First-principles data

Within HSE06, CdGeSe3 (C222) is found to have a calculated band gap of 1.8 eV.